DFT results

a-SiO₂ with an OH site density of 4.1 sites/nm², full inhibitor layer of (tert-butyl)(dimethylamino)dimethylsilane (bound by SiMe2(tBu)(NMe2) + H* → SiC6H15* + C2H7N), A = 1.45 nm², θ = 2.1 molecules nm⁻²
functional: r²SCAN+rVV10
remark: one patch of a glass that a learned potential made; the slab has a lower form
highest occupied state of the slab referenced to the vacuum level: -6.37 eV
lowest unoccupied level of the slab relative to vacuum: -1.49 eV

Si(100)-(2×1), with one NH2 and one H on each dimer, and every NH2 on the same side of the row, etch step (*Si)2(*SiH)Si(NH2) + HF(g) → (*Si)(*SiH)SiF(NH2) + *SiH (HF breaking the Si-Si back bond), 1.18 nm² cell
functional: r²SCAN+rVV10
remark: its k-points omit Γ, so the gap may be too wide
highest occupied level of the slab relative to the vacuum level before reaction: -4.53 eV
slab LUMO energy vs. vacuum before the reaction step: -3.02 eV

4H-SiC(0001) surface with each topmost Si atom terminated by one H atom, etch step (*C)3SiH + F2(g) → (*C)2SiHF + *CF (F2 breaking the Si-C back bond), computational cell spanning 0.98 nm² in the surface plane
functional: r²SCAN+rVV10
remark: a ligand bridges two atoms, which the equation doesn't show; on the hexagonally stacked one of this polytype's two terraces
position of the slab's highest occupied electronic level after the step and loss of any gaseous product (vacuum level set to zero): -6.30 eV
slab LUMO energy vs. vacuum after reaction, with any gas-phase product removed: -3.52 eV
change in outward dipole moment per cell after the reaction step and removal of any gaseous product, relative to the surface before the step: -0.09 e Å

Ge(110) with a single hydrogen atom chemisorbed on each first-layer germanium atom, etch step (*Ge)(*GeH)2GeH + HF(g) → (*Ge)(*GeH)GeHF + *GeH2 (HF breaking the Ge-Ge chain bond), computational cell spanning 1.36 nm² in the surface plane
functional: r²SCAN+rVV10
remark: its k-points omit Γ, so the gap may be too wide
highest occupied level of the slab relative to the vacuum level before reaction: -4.97 eV
slab LUMO energy vs. vacuum before the reaction step: -2.84 eV

amorphous HfO₂ surface with a starting OH density of 6.7 nm⁻², of which 3.3 nm⁻² has been replaced by chlorine, simulation cell with a 1.20 nm² cross-section parallel to the surface
functional: r²SCAN+rVV10
remark: a rebuilt layer, which a real surface needn't reach; one patch of a glass that a learned potential made
E_VBM − E_vac of the slab: -7.10 eV
LUMO energy of the slab with respect to the vacuum level: -2.88 eV

clean amorphous InGaZnO₄ surface, etch step CF3I(g) → CF3 (on 1 O) + I (on 2 Zn) (CF3I breaking its C-I bond), computational cell spanning 1.16 nm² in the surface plane
functional: r²SCAN+rVV10
remark: one patch of a glass that a learned potential made
highest occupied level of the slab relative to the vacuum level before reaction: -7.24 eV
slab LUMO energy vs. vacuum before the reaction step: -5.32 eV
Δμ_z per cell (TS − initial surface, z pointing out of the surface): 0.49 e Å

bare GaP (110) surface, reaction AsH3(g) → AsH2* + H* (dissociative adsorption; AsH2 goes to the Ga atom and H to the P atom) at two bonded surface atoms (bare Ga and bare P), calculated in a cell of 1.25 square nanometers
functional: r²SCAN+rVV10
remark: its k-points omit Γ, so the gap may be too wide
highest occupied level of the slab relative to the vacuum level before the reaction: -5.79 eV
energy of the slab's lowest unoccupied state relative to the vacuum level before reaction: -3.92 eV

β-Si₃N₄(0001) with a mixed termination of 6.0 NH₂ nm⁻² and 6.0 NH nm⁻², etch step (*N)ZrF3 + H2O(g) → *NH + ZrF3(OH)(g) (H2O breaking the last Zr-N back bond; once the site has reacted with 2 HF; Zr in place of the reacting Si atom; the site also has a dative bond to *NH2), computational cell spanning 1.50 nm² in the surface plane
functional: r²SCAN+rVV10
highest occupied level of the slab relative to the vacuum level before reaction: -5.08 eV
slab LUMO energy vs. vacuum before the reaction step: -1.20 eV
position of the slab's highest occupied electronic level after the step and loss of any gaseous product (vacuum level set to zero): -4.27 eV
slab LUMO energy vs. vacuum after reaction, with any gas-phase product removed: -0.55 eV

monolayer MoS₂ with F_S substitutions at a density of 1.4 nm⁻², simulation cell with a 1.40 nm² cross-section parallel to the surface
functional: HSE06//r²SCAN+rVV10
E_VBM − E_vac of the slab: -5.60 eV
LUMO energy of the slab with respect to the vacuum level: -4.38 eV

(100) surface of Si₀.₅Ge₀.₅ in the 2×1 reconstruction with one H at each end of every dimer, etch step (*Si)SiF3 + HF(g) → *SiH + SiF4(g) (HF breaking the last Si-Si back bond; once the site has reacted with 2 HF), Si site with initial bond lengths Si–F 1.58, 1.59, 1.59 Å and Si–Si 2.33 Å, 2.33 Å bond cleaved, 1.22 nm² cell
functional: r²SCAN+rVV10
remark: its k-points omit Γ, so the gap may be too wide; one random arrangement of the alloy
highest occupied level of the slab relative to the vacuum level before reaction: -5.35 eV
slab LUMO energy vs. vacuum before the reaction step: -3.55 eV

HfF₄(100) slab with one more HfF₄ unit, simulation cell with a 1.52 nm² cross-section parallel to the surface
functional: r²SCAN+rVV10
E_VBM − E_vac of the slab: -10.51 eV
LUMO energy of the slab with respect to the vacuum level: -4.85 eV

AlN(0001) with 3 NH₂ + 1 NH₃ per four top-layer Al atoms, one on each, etch step *Al + *NH2 + HCl(g) → *Al-Cl + NH3(g) (HCl turning NH2 into NH3), computational cell spanning 1.00 nm² in the surface plane
functional: r²SCAN+rVV10
remark: one edge is a state of the slab's back; other bonds change too; the polar slab has an unscreened field
position of the slab's highest occupied electronic level after the step and loss of any gaseous product (vacuum level set to zero): -4.77 eV
slab LUMO energy vs. vacuum after reaction, with any gas-phase product removed: -2.98 eV

β-ZrF₄(100) + 1 ZrF₄ unit, simulation cell with a 1.54 nm² cross-section parallel to the surface
functional: HSE06-D3(BJ)//r²SCAN+rVV10
E_VBM − E_vac of the slab: -11.74 eV
LUMO energy of the slab with respect to the vacuum level: -4.99 eV

CuCl2(001), 1.67 nm² cell
functional: HSE06-D3(BJ)//r²SCAN+rVV10
remark: a lower magnetic state may exist
E_VBM − E_vac of the slab: -7.99 eV
LUMO energy of the slab with respect to the vacuum level: -5.46 eV

anatase TiO₂(101), initially without adsorbates, modified by swapping 1.7 O per square nanometre for 2 Cl apiece, simulation cell with a 1.16 nm² cross-section parallel to the surface
functional: HSE06//r²SCAN+rVV10
E_VBM − E_vac of the slab: -8.88 eV
LUMO energy of the slab with respect to the vacuum level: -5.44 eV

a-Al₂O₃ with an OH site density of 7.2 sites/nm², full inhibitor layer of bis(dimethylamino)dimethylsilane (bound by SiMe2(NMe2)2 + H* → SiC4H12N* + C2H7N), A = 1.11 nm², θ = 1.8 molecules nm⁻²
functional: r²SCAN+rVV10
remark: one patch of a glass that a learned potential made; the full layer is bonded otherwise than a lone molecule; the slab has a lower form
highest occupied state of the slab referenced to the vacuum level: -5.26 eV
lowest unoccupied level of the slab relative to vacuum: -1.92 eV

(0001) surface of wurtzite CoO bearing 5.7 bridging OH groups per square nanometre, representing cobalt native oxide, full inhibitor layer of pyridine (bound by pyridine → pyridine*), A = 1.40 nm², θ = 2.8 molecules nm⁻²
functional: r²SCAN+rVV10
remark: this layer may not form
highest occupied state of the slab referenced to the vacuum level: -2.79 eV
lowest unoccupied level of the slab relative to vacuum: -1.80 eV